Simulation summary

* triclinic Y<sub>5</sub>BiSc<sub>2</sub>O<sub>12</sub> (P1, #1): AM05 (remark: doubtful: it includes the strain energy of another functional's geometry) energy of mixing ΔE<sub>mix</sub> (reference states: Y<sub>3</sub>ScO<sub>6</sub> and Bi<sub>3</sub>ScO<sub>6</sub>, both in space group R-3) 5.216 meV atom⁻¹